{"formula": "Al₆CuRu", "sg": "Fm-3m", "xc": "HSE06", "remark": "doubtful", "density of states N(E) averaged over approximately EF ± 0.2 eV [states/eV per atom]": 0.389}
{"formula": "TaGaSrO₅", "sg": "C2/c", "xc": "PBEsol", "mh* (harmonic average over directions) [m0]": 2.490, "Hill shear modulus [GPa]": 49.63, "E_VRH [GPa]": 129.8, "Poisson's ratio (Voigt–Reuss–Hill average)": 0.307, "aggregate compressional wave velocity VP [km/s]": 5.282}
{"formula": "Si₂CGe", "sg": "P6₃mc", "xc": "PBEsol", "remark": "without LO-TO splitting", "highest optical phonon frequency at Γ [cm⁻¹]": 712}
{"formula": "MgCd2S3", "sg": "P-3m1", "case": "+4.5% biaxial strain in the (0001) plane, other dimensions held", "xc": "r2SCAN", "strain energy Es [meV/atom]": 42.18, "mean in-plane normal stress in the tension-positive convention [GPa]": 7.009}
{"formula": "ReB3", "sg": "R-3m", "xc": "r2SCAN", "a-axis length [Å]": 5.167, "unit-cell edge length c [Å]": 9.396, "density [g/cm^3]": 10.03, "mean distance to the closest neighbouring atom [Å]": 1.832}
{"formula": "Al₃Ag₂Sr", "sg": "P6/mmm", "xc": "PBEsol", "remark": "without LO-TO splitting", "highest optical phonon frequency at Γ [cm⁻¹]": 353}
{"formula": "ZrCo4Cu", "sg": "F-43m", "xc": "HSE06", "density of states N(E) averaged over approximately EF ± 0.4 eV [states/eV per atom]": 0.467, "near-EF spin polarization [%]": -15.43, "largest local spin magnetic moment μ_spin [μB]": 1.960}
{"formula": "Pt₇CuGe₂", "sg": "Cm", "xc": "r2SCAN", "average volume per atom [Å³ per atom]": 15.8}